Computed values

We ran transition-state theory on rev-vdW-DF2//r2SCAN+rVV10 on the etch step (*Si)(*SiH)SiF2 + H2O(g) → (*SiH)SiF2(OH) + *SiH (H2O breaking the Si-Si back bond; once the site has reacted with 1 HF) on H/Si(110) at a coverage of one H on every top-layer Si atom (computational cell spanning 1.25 nm² in the surface plane) (remark: r2SCAN+rVV10 missed its lab check on barriers; a higher saddle may lie on the way) and found that its log10 of the rate of crossing the barrier in s⁻¹ (from the gas at 1 Torr, per free site, 25 °C) is -9.0, its log10 of the rate of crossing the barrier in s⁻¹ (from the gas at 1 Torr, per free site, 250 °C) is -4.3, its log10 of the rate of crossing the barrier in s⁻¹ (from the gas at 1 Torr, per free site, 600 °C) is -1.7, its log10 of the rate constant of crossing the barrier in s⁻¹ (from the adsorbed state, 25 °C) is -3.0 and its log10 of the rate constant of crossing the barrier in s⁻¹ (from the adsorbed state, 250 °C) is 2.8. When the reaction O-SiH3* + NH2 → O-SiH2* + NH3 (hydrogen abstraction by a radical; following O-H* + SiH3(NiPr2) → O-SiH3* + HNiPr2; the grafted Si is bonded to one O of the surface) on OH-terminated α-cristobalite SiO2(101) with 4.9 OH nm⁻² as single silanols (calculated in a cell of 1.63 square nanometers) is calculated with transition-state theory on r2SCAN+rVV10 (remark: not checked against measurements; depends by tenths of an eV on whether the radical is hydrogen-bonded; depends on whether the radical takes a hydrogen bond), the log10 of the rate of crossing the barrier in s⁻¹ (from the gas at 1 Torr, per free site, 100 °C) is 4.7, the log10 of the rate of crossing the barrier in s⁻¹ (from the gas at 1 Torr, per free site, 200 °C) is 4.1, the log10 of the rate of crossing the barrier in s⁻¹ (from the gas at 1 Torr, per free site, 300 °C) is 3.7, the log10 of the rate of crossing the barrier in s⁻¹ (from the gas at 1 Torr, per free site, 400 °C) is 3.5, the log10 of the rate constant of crossing the barrier in s⁻¹ (from the adsorbed state, 100 °C) is 8.6 and the log10 of the rate constant of crossing the barrier in s⁻¹ (from the adsorbed state, 200 °C) is 9.1.